{"compound": "PtTiSe2STe", "system": "2D slab", "method": "DFT-PBEsol", "alloy formation energy referenced to the corresponding TiPtSe3Te and TiPtS3Te sheets [meV per atom]": -2.886}